{"formula": "AsLiSSe", "sg": "Pm, #6", "xc": "r2SCANh+SOC", "volume [Å3/atom]": 20.8}
{"formula": "Al2TiV", "sg": "I4/mmm, #139", "xc": "DFT-PBEsol", "density of states N(E) averaged over approximately EF ± 0.2 eV [states/eV per atom]": 0.698, "⟨vF⟩ [10⁵ m/s]": 3.399, "VRH shear modulus G [GPa]": 66.12, "modulus of elasticity (Hill average) [GPa]": 170.7, "elastic constant C11 [GPa]": 168.7, "elastic constant C12 [GPa]": 135.9}
{"formula": "Co4FeTi3", "sg": "Im-3m, #229", "xc": "DFT-r2SCAN", "crystal density [g cm⁻³]": 7.037, "mean distance to the closest neighbouring atom [Å]": 2.555, "lattice constant a [Å]": 5.900, "average distance from the Ti site to its 8 nearest neighbors [Å]": 2.555}
{"formula": "Po2Rb3Se2Ta", "sg": "Fmm2, #42", "xc": "DFT-PBEsol", "volume [Å3/atom]": 40.1}
{"formula": "CaCoHP", "sg": "R-3m, #166", "xc": "SevenNet-l3i5 (machine-learned potential)", "compression modulus [GPa]": 78}
{"formula": "GeSiW", "sg": "I4mm, #107", "xc": "DFT-PBEsol", "volume [Å3/atom]": 14.1}
{"formula": "CN4Si2", "sg": "Aea2, #41", "xc": "RS-DDH", "theoretical min. direct gap [eV]": 6.965}
{"formula": "BeCu2GeTe4", "sg": "I-42m, #121", "xc": "DFT-r2SCAN", "volume [Å3/atom]": 25.7}
{"formula": "Hf3N3Ta", "sg": "R3m, #160", "xc": "DFT-HSE06", "theoretical band-gap energy [eV]": 0.00}
{"formula": "CsRb3Sr2Ca2As4", "sg": "Fmm2", "case": "at 1 GPa", "xc": "DFT-PBEsol", "volume [Å3/atom]": 35.0}
{"formula": "Ga2GeMgN4", "sg": "Pm, #6", "xc": "DFT-PBEsol", "static εr": 10.2}
{"formula": "Au4HfZn3", "sg": "P4/mmm, #123", "xc": "AM05", "E_form [eV/atom]": -0.33}